DFT results

| Compound | Functional | Result |
|---|---|---|
| I4/mmm Na4OI2(001) on Amm2 La4O4Se3(110) | r2SCAN+rVV10 | work of separation per unit area 0.45 J/m^2; minimum distance across the interface d$_{min}$ 2.25 Å; interface dipole (ID) -0.08 eV |
| two-layer CrCuP$_{2}$S$_{6}$ | r2SCAN+rVV10 | separation energy per unit area 0.281 J/m^2; interfacial shear stiffness 14.0 GPa/nm; interlayer gap d$_{gap}$ (nucleus to nucleus) 3.117 Å |
| film of BP (110) (F$\bar{4}$3m) on HfO$_{2}$ (111) (Fm$\bar{3}$m) | r2SCAN+rVV10 | work of separation per unit area 1.58 J/m^2; minimum distance across the interface d$_{min}$ 1.44 Å; interface dipole (ID) 1.43 eV |
| film of NaMgF$_{3}$ (010) (Pnma) on ZnSe (110) (F$\bar{4}$3m) | r2SCAN+rVV10 | work of separation per unit area 0.30 J/m^2; minimum distance across the interface d$_{min}$ 1.96 Å; interface dipole (ID) -0.85 eV |